{"formula": "non-crystalline La20Al20O60", "case": "substitutional Cl on the O site (Cl_O)", "xc": "DFT-HSE06", "remark": "this method failed its lab check; a learned potential made the glass; the carrier often lies away from the defect", "standard deviation over sites of the transition level above valence band (+1/0) [eV]": 0.24, "standard deviation over sites of the transition level above valence band (0/-1) [eV]": 0.44, "standard deviation over sites of the transition level above valence band (+1/-1) [eV]": 0.25}